Task: estimate the r²SCAN+rVV10 result for a bismuth-on-tin substitution (BiSn) (site 2 of 3) in Sn₆Nb₆Ca (#191) (1 in 18).
Answer: average DOS within approximately ±0.4 eV of the Fermi level 0.456 states/eV per atom